{"compound": "aluminium monotelluride (AlTe)", "space_group": "P63/mmc", "method": "r2SCAN+rVV10", "elongation of the equilibrium crystal shape": 1, "flatness of the Wulff construction": 5.23, "Wulff area fraction of the main facet family [%]": 70, "average surface energy γ_avg of the Wulff particle [J/m2]": 0.27, "5 nm particle formation energy [eV/atom]": -0.338}
{"compound": "Hf2Sn", "space_group": "P63/mmc", "method": "DFT-r2SCAN", "elongation of the equilibrium crystal shape": 1.13, "flatness of the Wulff construction": 1, "Wulff area fraction of the main facet family [%]": 55, "average surface energy γ_avg of the Wulff particle [J/m2]": 1.479, "5 nm particle formation energy [eV/atom]": -0.065, "ECS sphericity": 0.93}
{"compound": "IrAl2O6", "space_group": "P42/mnm", "method": "DFT-r2SCAN", "elongation of the equilibrium crystal shape": 1.81, "flatness of the Wulff construction": 1, "average surface energy γ_avg of the Wulff particle [J/m2]": 1.25, "5 nm particle formation energy [eV/atom]": -2.027, "A({001})/A_total from the Wulff construction [%]": 0.6}
{"compound": "Sn3As4", "space_group": "P-43m", "method": "r2SCAN+rVV10", "elongation of the equilibrium crystal shape": 1, "flatness of the Wulff construction": 1, "Wulff area fraction of the main facet family [%]": 67, "average surface energy γ_avg of the Wulff particle [J/m2]": 0.627, "5 nm particle formation energy [eV/atom]": 0.072, "ECS sphericity": 0.91}
{"compound": "AgMg2GaS4", "space_group": "I-42m", "method": "r2SCAN+rVV10", "elongation of the equilibrium crystal shape": 1.03, "flatness of the Wulff construction": 1, "Wulff area fraction of the main facet family [%]": 53, "average surface energy γ_avg of the Wulff particle [J/m2]": 0.72, "5 nm particle formation energy [eV/atom]": -1.005, "ECS sphericity": 0.925}
{"compound": "Ga4SnSb2Te", "space_group": "I-42m", "method": "r2SCAN+rVV10", "elongation of the equilibrium crystal shape": 1.03, "flatness of the Wulff construction": 1, "Wulff area fraction of the main facet family [%]": 34, "average surface energy γ_avg of the Wulff particle [J/m2]": 0.687, "5 nm particle formation energy [eV/atom]": -0.030, "ECS sphericity": 0.96}
{"compound": "Co3H", "space_group": "P63/mmc", "method": "DFT-r2SCAN", "elongation of the equilibrium crystal shape": 1, "flatness of the Wulff construction": 1.43, "Wulff area fraction of the main facet family [%]": 35.6, "average surface energy γ_avg of the Wulff particle [J/m2]": 1.92, "5 nm particle formation energy [eV/atom]": 0.182, "ECS sphericity": 0.91}
{"compound": "Zr3GeO8", "space_group": "I-42m", "method": "r2SCAN+rVV10", "elongation of the equilibrium crystal shape": 1, "flatness of the Wulff construction": 1.105, "Wulff area fraction of the main facet family [%]": 33, "average surface energy γ_avg of the Wulff particle [J/m2]": 1.78, "5 nm particle formation energy [eV/atom]": -3.186, "ECS sphericity": 0.96}
{"compound": "V2B", "space_group": "I4/mcm", "method": "DFT-r2SCAN", "elongation of the equilibrium crystal shape": 1, "flatness of the Wulff construction": 1.09, "Wulff area fraction of the main facet family [%]": 42, "average surface energy γ_avg of the Wulff particle [J/m2]": 3.49, "5 nm particle formation energy [eV/atom]": -0.329, "ECS sphericity": 0.98}
{"compound": "kagome-staircase nickel orthovanadate", "method": "r2SCAN+U", "elongation of the equilibrium crystal shape": 1.088, "flatness of the Wulff construction": 1.04, "Wulff area fraction of the main facet family [%]": 37, "average surface energy γ_avg of the Wulff particle [J/m2]": 1.08, "5 nm particle formation energy [eV/atom]": -1.804, "ECS sphericity": 0.95}
{"compound": "In8Sr19N7", "space_group": "Fm-3m", "method": "r2SCAN+rVV10", "elongation of the equilibrium crystal shape": 1, "flatness of the Wulff construction": 1, "Wulff area fraction of the main facet family [%]": 47, "average surface energy γ_avg of the Wulff particle [J/m2]": 0.702, "5 nm particle formation energy [eV/atom]": -0.544, "ECS sphericity": 0.94}
{"compound": "Sn2VTi4Si", "space_group": "I4/mcm", "method": "r2SCAN+rVV10", "elongation of the equilibrium crystal shape": 1, "flatness of the Wulff construction": 1.01, "Wulff area fraction of the main facet family [%]": 22, "average surface energy γ_avg of the Wulff particle [J/m2]": 1.986, "5 nm particle formation energy [eV/atom]": -0.287, "ECS sphericity": 0.98}